Simulation summary

compound, symmetry, case, theory, remark, result
strontium lutetium oxide, Cmcm, "In-for-Sr substitution, 1 in every 4 substituted", DFT-PBEsol, -, ΔE_sub 4.66 eV
RuPd3Si2Ge2, Pm, -, DFT (LDA), doubtful: it includes the strain energy of another functional's geometry, ΔH_mix relative to RuPd3Ge4 (Pm) and RuPd3Si4 (Pm) 19.43 meV/atom
Li2PdTeO6, R3, "neutral Te interstitial, supercell of 40 atoms", M06-SX, -, calculated widest DOS gap near the Fermi level EF 2.464 eV; calculated E_LUMO − E_HOMO 2.464 eV
HfGeSe4, I41/a, -, DFT-r2SCAN, -, formation energy from the elements -0.70 eV atom⁻¹
InGaAs2, R-3m, "(11-20) facet, 9.6 Å thick layer", DFT-PBEsol, -, work function Φ 4.67 eV
FeIr3Rh12, P4/mmm, -, r2SCAN+rVV10, -, density of states within about 0.4 eV of the Fermi energy 1.121 states/eV per atom; spin polarization near EF 3.52 %; maximum site-projected spin moment 3.394 Bohr magnetons
GaAlAsSb, Pmm2, "(010) facet, 10.5 Å thick layer", PET-OMAD-S (machine-learned potential), -, E_surf 0.60 J/m²
HfTi3C2, P6_3/mmc, "neutral H at an interstitial site, supercell of 48 atoms", DFT-PBEsol, -, density of states within about 0.4 eV of the Fermi energy 0.611 states/eV per atom
Ca6Cu2N4SO, I4/mmm, -, DFT (LDA), -, density of states within about 0.4 eV of the Fermi energy 0.458 states/eV per atom
BaAuGa2, -, "(11-20) surface slab, about 9 Å thick, orientation given in the ordered crystal's axes, with aluminum in place of the outermost gallium", DFT (LDA), -, work function Φ 3.08 eV
wolframite indium tantalate, -, "Co-for-Ta substitution, 1 in every 4 substituted", DFT-HSE06, -, ΔE_sub 9.88 eV
Ru4FeIr4, I4/mmm, "(100) facet, 8.0 Å thick layer", DFT-HSE06, doubtful: it includes the strain energy of another functional's geometry, E_surf 3.07 J/m²
B4P3Sb, Amm2, "neutral Sb interstitial, 64-atom host supercell, chemical potentials taken from the elemental phases", r2SCAN+rVV10, doubtful: a label or description may not fit the structure that was computed, E_form 7.12 eV
copper thiophosphate, Pmn2_1, -, DD-r2SCANH, -, calculated widest DOS gap near the Fermi level EF 2.429 eV; calculated E_LUMO − E_HOMO 2.429 eV
Zr3InN2, P6_3/mmc, "O-for-N substitution, 1 in every 12 substituted", DFT-r2SCAN, -, density of states within about 0.4 eV of the Fermi energy 0.427 states/eV per atom
MnGe4Se5, I4, "(100) facet, 8.7 Å thick layer", DFT-HSE06, -, calculated band gap Eg 1.33 eV
FeSi, Pm-3m, "Sn substituting for Fe, 1 in 16", DFT-r2SCAN, -, unit-cell parameter a 2.776 Å; avg. dopant–NN distance (8 neighbors) 2.589 Å; relative change in volume per atom 5.477 %
CaZnSi, P63/mmc, "(11-20) surface, 8.4 Å film", DFT-PBEsol, -, ionization potential (IP) 3.63 eV
Sc5Au4In, P4/mmm, "(101) facet, 6.6 Å thick layer", DFT-PBEsol, -, calculated band gap Eg 0.00 eV
TiGe, -, "(001) surface slab, t ≈ 9 Å, outermost Ti atoms replaced with Hf", WC, -, work function Φ 3.54 eV
CaMgPt2Al2, P-3m1, -, MACE-MPA-0 (machine-learned potential), -, arithmetic mean of the Voigt and Reuss shear moduli 33.39 GPa; modulus of elasticity (Hill average) 85.69 GPa; elastic stiffness constant C11 156.5 GPa; elastic stiffness constant C12 76.91 GPa; elastic stiffness constant C13 35.52 GPa; elastic stiffness constant C33 64.36 GPa
Sr3In4Al2, C2/m, "(010) facet, 4.9 Å thick layer", DFT-HSE06, -, work function Φ 2.86 eV
CoNi4, I4/m, "(100) facet, 8.2 Å thick layer", DFT-HSE06, doubtful: it includes the strain energy of another functional's geometry, E_surf 2.04 J/m²
BaSrIrGa, R3m, "(11-20) facet, 4.3 Å thick layer", HSEsol+SOC, doubtful: it includes the strain energy of another functional's geometry, E_surf 0.55 J/m²